With PBEsol ΔSCF on r2SCAN+rVV10 geometries, we obtain for a surface Y atom (bonded to 5 O, and to F of the adsorbate; 1.2 Å below the adsorbate-free surface's top heavy atom) beside reacted hexafluoroacetylacetone (enol) (split into C5HF6O2 (on Y) and H (on O)) on pristine bixbyite-type Y<sub>2</sub>O<sub>3</sub>(111) (surface coverage 0.52 nm⁻²) (remark: its lab check passed, but had no case like this; other products may be lower; less sure for a transition metal in a compound) a ΔE<sub>B</sub>(Y 3d5/2) relative to the substrate line of 0.21 eV.